Simulation summary

DFT (PBE) predicts that TaHfMoC3 (P3m1) (using the TaWMoC3 cell parameters) has a mean distance to the nearest neighbour of 2.192 Å and a mean distance from the Hf site to its 6 nearest neighbours of 2.247 Å.

DFT (PBEsol) predicts that Ga3PAs2 (P6_3mc) (+1.6% biaxial strain parallel to (10-10), zero out-of-plane strain) has a mean distance to the nearest neighbour of 2.423 Å, a shortest distance from P to its first shell of neighbours of 2.398 Å and a longest distance from P to its first shell of neighbours of 2.421 Å.

DFT (PBEsol) gives perovskite SrTaNO2 (I4/mcm) (+2.4% biaxial strain parallel to (001), zero out-of-plane strain) a mean distance to the nearest neighbour of 2.173 Å, a shortest distance from Ta to its first shell of neighbours of 2.050 Å and a longest distance from Ta to its first shell of neighbours of 2.053 Å.

DFT (PBEsol) predicts that SrAl2ZrO6 (P4/mmm) (using the BaAl2ZrO6 cell parameters) has a mean distance to the nearest neighbour of 2.000 Å and a mean distance from the Sr site to its 12 nearest neighbours of 2.757 Å.

DFT (PBE) gives TiWCo3Ni3 (Pmm2) (using the TiWRu3Ni3 cell parameters) a mean distance to the nearest neighbour of 2.604 Å and a mean distance from the Co site to its 12 nearest neighbours of 2.647 Å.

DFT (PBE) predicts that CaMg4Mn (P-6m2) (remark: doubtful) has a mean distance to the nearest neighbour of 3.048 Å.

DFT (PBE) gives ordered Mg0.25Zn0.75O (P3m1) (uniaxial [0001] strain of -3%, laterally clamped) a mean distance to the nearest neighbour of 1.980 Å, a shortest distance from O to its first shell of neighbours of 1.969 Å and a longest distance from O to its first shell of neighbours of 2.002 Å.

DFT (PBE) gives Au2AsPO8 (C2) (+1.5% biaxial strain parallel to (001), zero out-of-plane strain) a mean distance to the nearest neighbour of 1.708 Å, a shortest distance from As to its first shell of neighbours of 1.734 Å and a longest distance from As to its first shell of neighbours of 1.738 Å.

DFT (PBE) gives LaLu2AlO6 (P3m1) (on the lattice of LaLu2ScO6) a mean distance to the nearest neighbour of 2.154 Å and a mean distance from the Al site to its 4 nearest neighbours of 2.032 Å.

DFT (PBE) gives ordered Al2Mg0.5Zn0.5O4 (F-43m) (+2% biaxial strain parallel to (111), zero out-of-plane strain) a mean distance to the nearest neighbour of 1.959 Å, a shortest distance from Al to its first shell of neighbours of 1.949 Å and a longest distance from Al to its first shell of neighbours of 1.971 Å.

DFT (PBEsol) predicts that Cu2InAlS4 (I-4) (on the lattice of Cu2InAlSe4) has a mean distance to the nearest neighbour of 2.414 Å and a mean distance from the S site to its 4 nearest neighbours of 2.454 Å.

DFT (PBEsol) gives ordered Ga0.5Al0.5Sb (P3m1) (uniaxial [11-20] strain of +1.5%, laterally clamped) a mean distance to the nearest neighbour of 2.664 Å, a shortest distance from Al to its first shell of neighbours of 2.666 Å and a longest distance from Al to its first shell of neighbours of 2.689 Å.

DFT (PBEsol) predicts that Mn2FeCo (P4/mmm) (uniaxial [001] strain of +2%, laterally clamped) has a mean distance to the nearest neighbour of 2.427 Å, a shortest distance from Fe to its first shell of neighbours of 2.422 Å and a longest distance from Fe to its first shell of neighbours of 2.422 Å.

rev-vdW-DF2 gives NbW2MoS8 (Pmm2) (using the NbW2MoSe8 cell parameters) a mean distance to the nearest neighbour of 2.449 Å and a mean distance from the S site to its 3 nearest neighbours of 2.462 Å.

DFT (PBEsol) predicts that SiSn (Pmma) (-3.6% biaxial strain in the (100) plane, other dimensions held) has a mean distance to the nearest neighbour of 2.450 Å, a shortest distance from Si to its first shell of neighbours of 2.380 Å and a longest distance from Si to its first shell of neighbours of 2.520 Å.

DFT (PBEsol) gives TiHfCN (P4/mmm) (uniaxial [001] strain of +1.6%, laterally clamped) a mean distance to the nearest neighbour of 2.220 Å, a shortest distance from Hf to its first shell of neighbours of 2.220 Å and a longest distance from Hf to its first shell of neighbours of 2.229 Å.